trigonal V2Mn (P-3m1), (0001) facet, 13.0 Å slab / LDA (remark: doubtful) / electronic density of states near the Fermi level (within about 0.2 eV): 0.982 states/eV per atom